DFT results

K2CeCuAgS4 (Cm); r²SCAN; E_mix (ref. K2CeCu2S4 and K2CeAg2S4, both C2/m): 13.35 meV per atom